Compound; Symmetry; System; Functional; Remark; Result
KAgReBrCl5; P1; -; DFT-PBEsol; -; mean atomic volume 28.2 Å3/atom
Mg2ScCu(100) surface; I4/mmm; 11.1 Å slab; hybrid DFT (HSE06); doubtful: it includes the strain energy of another functional's geometry; E_surf 1.05 J/m2
Al5P3AsSb; R3m; -; DFT-PBEsol; -; mean atomic volume 22.5 Å3/atom
LaAg3Al; I4mm; (100) surface, 6.4 Å film; DFT-PBEsol; doubtful; DOS within ~0.2 eV of EF 0.769 states/eV per atom
MoNi7; P-6m2; -; HSEsol; -; DOS within ~0.4 eV of EF 0.679 states/eV per atom
Y2RhGa6; P-3; -; HSEsol; -; DOS within ~0.4 eV of EF 0.451 states/eV per atom
ScZrCu4Ga2(11-20) surface; P-6m2; 8.3 Å slab; hybrid DFT (HSE06); -; DOS within ~0.2 eV of EF 0.565 states/eV per atom
MgBe2N2; P-3m1; neutral missing N atom, supercell of 45 atoms; DFT-PBEsol; -; "total spin magnetic moment of the cell 1 Bohr magnetons; maximum atom-resolved spin moment 0.063 Bohr magnetons"
La4Ti3O12; R-3; Ti-site Bi (site 2 of 2), 1-in-6 replacement; vdW-DF-cx; -; "total spin magnetic moment of the cell 1 Bohr magnetons; maximum atom-resolved spin moment 0.173 Bohr magnetons"
Y3Ni2Zn(101) surface; P4/mmm; 6.5 Å slab; hybrid DFT (HSE06); -; E_vac − EF 3.45 eV
cesium lead bromide (CsPbBr3); Cmcm; -; DFT (LDA); -; E_f -1.56 eV per atom
Sc5HfN6(010) surface; C2/m; 14.2 Å slab; r²SCAN+SOC; doubtful: it includes the strain energy of another functional's geometry; E_surf 2.89 J/m2
Fr3LuF6; I4/m; neutral F vacancy (4-fold site), 30-atom cell, from the pure elements; r²SCAN+D3(BJ); doubtful: it includes the strain energy of another functional's geometry; ΔEf 6.54 eV
Ti4Nb3; I4/mmm; -; r²SCAN+D3(BJ); -; mean atomic volume 17.1 Å3/atom
2H-gallium(II) sulfide; -; S-site Zn, 1-in-16 replacement; r²SCAN+rVV10; -; substitution energy 3.93 eV
HfWS4; P21; (100) surface, 11.3 Å film; TASK; doubtful: the gap is so narrow that the bands may be crossed or inverted; computed electronic band gap 0.05 eV